DFT results

RPBE on r²SCAN geometries run on hafnium diboride [#191], Pt hopping between interstitial positions (remark: not checked against measurements) finished: migration barrier within the (001) plane = 4.59 eV, upper bound on the migration barrier for three-dimensional diffusion = 4.78 eV, energy of the true interstitial relative to the lowest-energy configuration, in which it occupies a host site = 4.22 eV, migration barrier for purely interstitial diffusion, without occupying a host lattice site = 0.37 eV
RPBE on r²SCAN geometries run on divanadium nitride [#162], Ti hopping between interstitial positions (remark: not checked against measurements; a lower path may be missing) finished: migration barrier in all three dimensions = 1.49 eV, solution energy at the highest saddle point, relative to bulk Ti = 6.16 eV, migration barrier for purely interstitial diffusion, without occupying a host lattice site = 0.87 eV
RPBE on r²SCAN geometries run on IrAl [#221], vacancy-assisted Si migration, on the Ir sublattice, in a pair with one Ir vacancy (remark: not checked against measurements; an upper bound; activation energies built on it missed their lab check) finished: migration barrier in all three dimensions = 3.45 eV, E_saddle,max (solute hops) − E_min (solute–vacancy pair) = 0.77 eV
optB86b-vdW on r²SCAN geometries run on ruthenium monosilicide [#221], vacancy-assisted Cr migration, on the Si sublattice, in a pair with one Si vacancy (remark: not checked against measurements; activation energies built on it missed their lab check) finished: migration barrier in all three dimensions = 3.65 eV, E_saddle,max (solute hops) − E_min (solute–vacancy pair) = 3.65 eV
PBEsol on r²SCAN geometries run on tungsten disilicide [#139], vacancy-assisted Re migration, on the W sublattice, in a pair with one W vacancy (remark: not checked against measurements; a structure wasn't relaxed in its final electronic state; an upper bound; activation energies built on it missed their lab check) finished: migration barrier within the (001) plane = 6.95 eV, upper bound on the migration barrier for three-dimensional diffusion = 9.72 eV, E_saddle,max (solute hops) − E_min (solute–vacancy pair) = 6.59 eV
r2SCAN meta-GGA run on zirconium diboride [#191], vacancy-assisted Ir migration, on the Zr sublattice, in a pair with one Zr vacancy (remark: not checked against measurements; activation energies built on it missed their lab check) finished: migration barrier within the (001) plane = 4.65 eV, upper bound on the migration barrier for three-dimensional diffusion = 6.82 eV, E_saddle,max (solute hops) − E_min (solute–vacancy pair) = 2.64 eV
DFT (PBEsol) run on C-type yttria, Mn hopping between interstitial positions, path: the lowest for long-range travel, charge +2 (remark: not checked against measurements) finished: activation energy for migration = 0.62 eV
RPBE on r²SCAN geometries run on Ir [Fm-3m], Ca migration by the vacancy mechanism, on Ir's site, paired with a vacancy of Ir (remark: not checked against measurements) finished: migration barrier in all three dimensions = 2.30 eV, E_saddle,max (solute hops) − E_min (solute–vacancy pair) = 0.61 eV, vacancy–solute binding energy, positive for attraction = 0.35 eV
RPBE on r²SCAN geometries run on niobium monocarbide [#225], vacancy-assisted Zn migration, on the Nb sublattice, in a pair with one Nb vacancy (remark: not checked against measurements; the ideal crystal is unstable in this method; activation energies built on it missed their lab check) finished: migration barrier in all three dimensions = 4.01 eV, E_saddle,max (solute hops) − E_min (solute–vacancy pair) = 0.63 eV
RPBE on r²SCAN geometries run on cobalt disilicide [#225], Cr hopping between interstitial positions (remark: not checked against measurements) finished: migration barrier in all three dimensions = 2.96 eV, solution energy at the highest saddle point, relative to bulk Cr = 2.50 eV
optB86b-vdW on r²SCAN geometries run on molybdenum mononitride [#62], vacancy-assisted Os migration, on the Mo site, paired with a V_Mo, axes b < c < a (remark: not checked against measurements; the perfect host can distort, which makes this less sure; activation energies built on it missed their lab check) finished: Em along [100] = 3.15 eV, upper bound on the migration barrier for three-dimensional diffusion = 3.15 eV, E_saddle,max (solute hops) − E_min (solute–vacancy pair) = 1.67 eV
DFT (PBEsol) run on isolated Mo adatom on C11b-phase MoSi2(103) with Mo/Si termination, ideal, unreconstructed surface (remark: the same calculation in r2SCAN missed its lab check on pure metals' adatoms; its lowest form is Mo on Si's site plus Si adatom; this ideal face wouldn't be stable in equilibrium) finished: Em (∥ [010]) = 0.49 eV, transition-state energy above the lowest-lying metastable state on the migration path along [010] = 0.38 eV
RPBE on r²SCAN geometries run on ditungsten nitride [#141], Cr hopping between interstitial positions (remark: not checked against measurements; the host's order may not be its lowest) finished: migration barrier in all three dimensions = 0.90 eV, solution energy at the highest saddle point, relative to bulk Cr = 5.90 eV
optB86b-vdW on r²SCAN geometries run on rhodium aluminide [#221], vacancy-assisted Na migration, on the Rh sublattice, in a pair with one Rh vacancy (remark: not checked against measurements; an upper bound; activation energies built on it missed their lab check) finished: migration barrier in all three dimensions = 3.33 eV, E_saddle,max (solute hops) − E_min (solute–vacancy pair) = 1.58 eV
PBEsol on r²SCAN geometries run on tungsten mononitride [#221], Cr hopping between interstitial positions (remark: not checked against measurements) finished: migration barrier in all three dimensions = 5.91 eV, solution energy at the highest saddle point, relative to bulk Cr = 5.36 eV
optB86b-vdW on r²SCAN geometries run on tantalum carbide [#225], Os hopping between interstitial positions (remark: not checked against measurements) finished: migration barrier in all three dimensions = 1.25 eV, solution energy at the highest saddle point, relative to bulk Os = 11.37 eV